Computed values

- ReWSe4 (Pmmn), two-dimensional crystal, layer count 3: rVV10 mean density of states in a window of roughly ±0.2 eV centred on EF 0.430 states/eV per atom
- Sc5Au4In (P4/mmm), (101) surface, 9.9 Å film: LDA mean density of states in a window of roughly ±0.2 eV centred on EF 1.031 states/eV per atom
- Ta4NbC5 (I4/m): HSE12s mean density of states in a window of roughly ±0.2 eV centred on EF 0.268 states/eV per atom
- CaMg4Ag2 (P42/mnm), (001) surface, 11.3 Å film: PBEsol (remark: doubtful) mean density of states in a window of roughly ±0.2 eV centred on EF 0.468 states/eV per atom
- CoPd2 (C2/m), (100) surface, 9.7 Å film: r2SCAN mean density of states in a window of roughly ±0.2 eV centred on EF 0.796 states/eV per atom, spin polarization around the Fermi energy -67.45 %, largest local magnetic moment (spin contribution) 2.272 μ_B
- ZrSc3(1 1 0) (P4/mmm), 4.5-Å-thick slab: r2SCAN mean density of states in a window of roughly ±0.2 eV centred on EF 1.887 states/eV per atom
- Sc2Hf2Zr (R-3m), (0001) surface, 13.0 Å film: HSE06 mean density of states in a window of roughly ±0.2 eV centred on EF 1.564 states/eV per atom
- lithium metal, (0001) surface slab, ca. 15 Å thick, outermost lithium exchanged for magnesium: LDA mean density of states in a window of roughly ±0.2 eV centred on EF 0.529 states/eV per atom
- Pt2Ni5Ga2 (C2/m), (110) surface, 10.1 Å film: PBEsol mean density of states in a window of roughly ±0.2 eV centred on EF 1.344 states/eV per atom
- AgNbHf(1 0 0) (P4/nmm), 8.5-Å-thick slab: r2SCAN+D3(BJ)-ATM+SOC mean density of states in a window of roughly ±0.2 eV centred on EF 0.794 states/eV per atom
- YInBi2 (P4/mmm), (110) surface, 8.8 Å film: WC (remark: doubtful) mean density of states in a window of roughly ±0.2 eV centred on EF 0.519 states/eV per atom
- Al3RuHf2(10-10) (P6_3/mmc), 9.0-Å-thick slab: BEEF-vdW mean density of states in a window of roughly ±0.2 eV centred on EF 0.828 states/eV per atom
- ZnMg2Si, (010) surface slab, around 8 Å in thickness, indices relative to the ordered structure's axes: r2SCAN mean density of states in a window of roughly ±0.2 eV centred on EF 0.417 states/eV per atom
- MgCa5(11-20) (P-6m2), 3.8-Å-thick slab: AM05 mean density of states in a window of roughly ±0.2 eV centred on EF 1.180 states/eV per atom
- Ru3NbGe2(1 1 0) (P4/mmm), 10.6-Å-thick slab: TASK mean density of states in a window of roughly ±0.2 eV centred on EF 0.366 states/eV per atom
- CuPtNb(11-20) (P-6m2), 8.6-Å-thick slab: PBEsol mean density of states in a window of roughly ±0.2 eV centred on EF 0.900 states/eV per atom